{"compound": "zincblende ScP", "method": "HSE06", "theoretical band-gap energy [eV]": 2.4, "experimental value": "ScP (Fm-3m): band gap = 1.1 eV"}
{"compound": "GeAs2O7", "space_group": "C2", "method": "r2SCAN+rVV10", "m_e* [m_e]": 0.38}
{"compound": "Hf2Nb2Ge2C3", "space_group": "R-3m", "method": "r²SCAN", "cell volume per atom [A^3/atom]": 14}
{"compound": "HfSb2 (111)", "space_group": "I4/mcm", "method": "r2SCAN+rVV10", "surface formation energy [J/m²]": 1.3}
{"compound": "Cr2WMo2O12", "space_group": "Pbcn", "method": "HSE06", "theoretical band-gap energy [eV]": 4.3}
{"compound": "NaLiNb2Te4", "space_group": "P-3m1", "method": "r2SCAN+rVV10", "cell volume per atom [A^3/atom]": 24}
{"compound": "MoTe2OF5", "space_group": "P-1", "method": "r²SCAN", "optical dielectric constant calculated with r2SCAN": 3.81}
{"compound": "scheelite SrWO4", "method": "r2SCAN+U", "cell volume per atom [A^3/atom]": 15}